DFT results

[RPBE on rescaled r²SCAN geometries] tetragonal Nb₄N₃ (space group I4/mmm, no. 139), Fᵢ, another low-energy site, F with 6 Nb and 5 N neighbors, 1.90 Å from the nearest ideal Nb lattice position (remark: not checked against measurements; the lowest interstitial has a host atom off its site, which may take a high barrier to reach): relative energy E_rel with respect to the site most favoured by r2SCAN (F with 6 Nb and 6 N neighbours, host N pushed off its lattice site, no zero-point correction) = 0.29 eV
[r²SCAN molecular dynamics] cubic boron nitride (space group F4̄3m, no. 216), recoiling B atom, 4-fold coordinated by N, 184-atom simulation cell at 0 K (remark: not checked against measurements): mean Ed for any lasting damage, 6 random directions = 78.5 eV, mean TDE for producing a Frenkel pair of any atom, not only the struck one, over 6 random directions = 78.5 eV